Calculated properties

At the RPBE on rescaled r²SCAN geometries level, the O_i defect in N2 Ta1 Ti1 (space group I4_1/amd, No. 141) (O2 partial pressure of 1 bar, provided no compound precipitates) (remark: not checked against measurements; the real crystal is probably full of vacancies, unlike this ideal one) shows a log10 of the equilibrium concentration of dissolved O in atoms per host atom at 100 °C of -24.7, a log10 of the equilibrium concentration of dissolved O in atoms per host atom at 400 °C of -16.0 and a log10 of the equilibrium concentration of dissolved O in atoms per host atom at 800 °C of -11.9.